Calculated properties

tantalum vanadium nitride Ta₃VN₄ [P-6m2, No. 187], Vac_{Ta}⁰ center (site 2 of 2), 32-atom cell | TPSSh | largest atomic spin magnetic moment: 0.181 μ_B
manganese zinc oxide MnZn₂O₃ [Cc, No. 9] | r2SCAN+rVV10 | largest atomic spin magnetic moment: 4.098 μ_B
uranium oxide U₃O₈ [Cmmm, No. 65] | PBEsol | largest atomic spin magnetic moment: 0.598 μ_B
(11-20) SrCuO₆I surface [P312, No. 149], 7.7 Å film | r2SCAN+D4 | largest atomic spin magnetic moment: 0.656 μ_B
Gd₂Au₂Sn intermetallic [P4/mbm, No. 127], (100) facet, 3.9 Å film | PBEsol+SOC | largest atomic spin magnetic moment: 6.722 μ_B | largest absolute orbital contribution to an atom's magnetic moment: 0.196 μ_B
rubidium lithium indium fluoride Rb₂LiInF₆ [Fm-3m, No. 225], Sr_{Rb} center, 1 in 8 | r2SCAN (remark: doubtful: differences from other cells or methods may come from unequal k-meshes, smearings or other settings) | largest atomic spin magnetic moment: 0.019 μ_B
Fe₂CoNi intermetallic [R3m, No. 160], (11-20) facet, 4.9 Å film | LDA | largest atomic spin magnetic moment: 3.015 μ_B
calcium aluminum chromium fluoride Ca₂AlCrF₁₀ [P-1, No. 2] | PBEsol+U | largest atomic spin magnetic moment: 2.795 μ_B
beryllium lanthanum chromium sulfide BeLa₃CrS₇ [P6₃, No. 173] | r2SCAN (remark: not the ground state) | largest atomic spin magnetic moment: 2.867 μ_B
indium manganese iodide InMnI₃ [C2/m, No. 12], (110) facet, 8.5 Å film | PBEsol (remark: not the ground state) | largest atomic spin magnetic moment: 4.329 μ_B
6H-Ba₃SrTa₂O₉, V_{Ba}⁰ center (6-fold site), 30-atom cell | LDA | largest atomic spin magnetic moment: 0.312 μ_B
Na12Np4O15N [Cmm2] | PBEsol | largest atomic spin magnetic moment: 1.623 μ_B